Compound & Symmetry & Method & Conduction-band effective mass [m_e] \\
\hline
C12H30O24Sm2 & #2 & r2SCAN+rVV10 & 8.80 \\
SnSb6Te10 & #166 & r2SCAN+rVV10 & 0.35 \\
CaFeB14 & #74 & r2SCAN & 0.47 \\
KTmS2 & #166 & r2SCAN & 0.55 \\
PdSnS & #198 & r2SCAN & 1.20 \\
RbTl5Br6 & C2/m & r2SCAN+rVV10 & 0.43 \\
barium metaniobate (BaNb2O6) & #83 & r2SCAN & 1.20 \\
PbBiCu4FeS6 & Pmc21 & r2SCAN & 6.50 \\
Na2DyMoO4(PO4) & #73 & r2SCAN & 4.60 \\
K3Tl3AgBr8 & #12 & r2SCAN+rVV10 & 17.00 \\
SrLuIO6 & #163 & r2SCAN & 0.68 \\
Mg3Mn3O4(BO3)2 & #1 & r2SCAN+U & 6.10 \\